First-principles data

Q: What does HSE06 give for a Fe atom occupying a Sn lattice site (next to 6 Te) in ZrSnS2Te2 in No. 156 (1 out of 8)?
A: The electronic density of states near the Fermi level (within about 0.4 eV) is 0.236 states/eV per atom, the spin polarization ratio near the Fermi energy is 6.39 %, the net μ_spin per cell is 2.596 μ_B and the maximum local spin moment is 3.134 μ_B.

Task: estimate the LDA result for a neutral Au vacancy (site 1 of 4) in MgAu8Ga2 in P-1 (33-atom cell, from the pure elements) (remark: doubtful: it includes the strain energy of another functional's geometry).
Answer: formation energy 1.1 eV

Task: estimate the HISS result for a Ru atom occupying an Ir lattice site (next to 3 Al and 6 Th) in ThIrAl intermetallic in No. 157 (1 out of 9).
Answer: electronic density of states near the Fermi level (within about 0.4 eV) 0.442 states/eV per atom

Q: What does MACE-MPA-0 (machine-learned potential) give for the scandium molybdenum oxide Sc2MoO6 in No. 136?
A: The elastic stiffness c44 is 70.90 GPa and the Poisson's ratio (Voigt–Reuss–Hill average) is 0.317.